single interstitial Mo atom in a-SiBCN:H with 8% H, net charge +1, Fermi energy at midgap, cell average over ground-state sites / DD-PBE0 on r2SCAN geometries (remark: not checked against measurements; the glass is a bond-switching model; the guest binds to a flaw of the glass in some cells; the glass settled further in some cells; this method may prefer other sites) / solution energy (against a free Mo atom): -4.27 eV
RhCl dissociation step (RhCl(a) → Rh(a) + Cl(a)) on Rh(211) with an existing oxygen adlayer of 7.5 atoms/nm², A = 1.07 nm² / rev-vdW-DF2 (remark: the barrier may be far too high, as the path may not begin at the reactant's lowest pose; the surface itself rearranges; the layer rearranges into a higher form than its reference, and a lower one may exist) / Rh-Cl distance in the transition state (breaking bond): 3.17 Å / magnitude of the transition state's imaginary frequency (rigid slab): 45 cm-1 / net Bader charge on the adsorbate in the transition state: 0.25 e / zero-point correction to the forward barrier: -0.01 eV
product-side complex on the gas-phase ligand-exchange pathway from TiF4 + AlH3 to TiHF3 + AlH2F, spin singlet / PW6B95-D3(BJ)//ωB97X-D3(BJ) (remark: not checked against measurements) / enthalpy at 298 K relative to the separated reactants: -107.9 kJ/mol
LaOs4Sb12 (Im-3, No. 204), geometry optimized at the r²SCAN level / r2SCAN+SOC / ballistic conductance per area (across the (001) plane): 0.161 ×10¹⁵ S/m² / ballistic conductance per area (across the (110) plane): 0.171 ×10¹⁵ S/m² / ballistic conductance per area (across the (111) plane): 0.174 ×10¹⁵ S/m²
SiGe (F-43m) with Bi on 3.12% of the Si sites (7.3×10²⁰ cm⁻³), ordered alloy, periodic array of neutral dopants, at the undoped r2SCAN lattice, no spin-orbit coupling / HSE06 on r2SCAN geometries (remark: not checked against measurements) / number of free electrons per dopant: 1 / calculated band gap of the undoped host: 1.091 eV
indium gallium zinc oxide (ZnInGaO4) (R3m, No. 160), B substitutional on Ga (B_Ga), ordered host, defect in charge state 0 / DFT (PBEsol) (remark: its small supercell probably lowers the symmetry) / on-site force constant of B (softest direction): 19.2 eV/Å² / on-site force constant of B (intermediate direction): 19.2 eV/Å² / on-site force constant of B (stiffest direction): 23.3 eV/Å²
Ga2O3 (amorphous), Ga atom (neighbours O at 1.85, 1.88, 1.90 and 1.96 Å; nearest metal Ga at 2.99 Å; 3.76 Å from the defect) at an O vacancy (charge +1; the missing O was bonded to 3 Ga; nearest metals Ga at 1.7 Å, Ga at 1.7 Å, Ga at 1.8 Å, Ga at 3.7 Å and Ga at 3.7 Å) / r2SCAN meta-GGA (remark: not checked against measurements; a learned potential made the glass; this method's Ga and In couplings were 30 to 70% too small in two measured radicals; the isotropic part lacks core polarization; this form is never the stable one in HSE06) / isotropic ⁶⁹Ga hyperfine coupling: 119 MHz / principal ⁶⁹Ga hyperfine value (smallest in size): 115 MHz / principal ⁶⁹Ga hyperfine value (middle in size): 116 MHz / principal ⁶⁹Ga hyperfine value (largest in size): 127 MHz
anatase TiO2:Y,F (1 Y replacing Ti, 1 F replacing O, 16-formula-unit cell), lowest-energy config. found, stress = 0, SG Pm, ideal anatase axes a ≤ b / DFT-LDA (remark: the same calculation in PBEsol on the r2SCAN+rVV10 structure missed its lab check; its symmetry isn't settled) / optical permittivity along a: 6.34 / optical permittivity along b: 6.56 / optical permittivity along c: 5.96